Computed values

Q: What does transition-state theory on HSE06-D3(BJ)//r2SCAN+rVV10 with a ωB97M-V cluster correction give for the reaction H(g) + Cl* → HCl(g) (abstraction by a radical) at a surface Si atom on Cl-covered Si0.75Ge0.25(001)-2×1, strained to the lattice of Si (−1.0%) (2.36 nm² cell) (remark: r2SCAN+rVV10 missed its lab check on barriers; one random arrangement of the alloy)?
A: The log10 of the rate of crossing the barrier in s⁻¹ (from the gas at 1 Torr, per free site, 400 °C) is 1.9, the log10 of the rate of crossing the barrier in s⁻¹ (from the gas at 1 Torr, per free site, 600 °C) is 2.9, the log10 of the rate of crossing the barrier in s⁻¹ (from the gas at 1 Torr, per free site, 800 °C) is 3.5 and the log10 of the rate of crossing the barrier in s⁻¹ (from the gas at 1 Torr, per free site, 1000 °C) is 3.9.

Task: estimate the r²SCAN result for Al substituting for Cu at the coincidence interface of Al-terminated θ-CuAl2(001) with Ti(0001) (one antisite atom per 1.08 nm², matched at 3:15 surface cells, rotated by 15°, Ti strained by 0.1% and -3.6%) (remark: not checked against measurements; an idealized interface, with no sites tried inside the Ti; the partner has distorted; the host has moments that may be an artifact; the interface was relaxed in a higher electronic state; the conductor would break within itself first).
Answer: free-surface segregation energy from a substitutional site in bulk CuAl2 (negative if bound) (antisite atom on the CuAl2 fracture surface) -0.33 eV